Computed values

With DFT (PBEsol), we obtain for chlorine at an interstitial site (Cl_i) in cubic boron nitride (BN) (F-43m, No. 216) (charge state +1) (remark: from a small supercell, whose images affect the defect strongly; rough, as an atom is too loosely held to be harmonic; rough, as its distortion may be an artifact of one k-point) an on-site force constant of Cl (softest direction) of 17.9 eV/Å², an on-site force constant of Cl (intermediate direction) of 31.2 eV/Å² and an on-site force constant of Cl (stiffest direction) of 76.2 eV/Å².
Calculations on the reaction Si-O + HCl → Si-Cl + H-O of one molecule with one Si-O bond in amorphous La2Si2O7 (at one 1.69 Å bond picked as typical, with the attacked Si bonded to 4 O, and the leaving O to 2 Si and 1 La at angles of 90° and 135° to the bond) with transition-state theory on r2SCAN+rVV10 (remark: not checked against measurements; a learned potential made the glass; other bonds change too; may be several orders of magnitude too high; the search is unsure in glasses with a metal; the highest of 3 saddles; includes the molecule's move from another atom, where it may react more easily; leaves out any barrier to the bond's final parting; no tunnelling or back reaction) yield a log10 of the rate constant in s⁻¹ (once the molecule is beside the bond, 25 °C) of 11.0.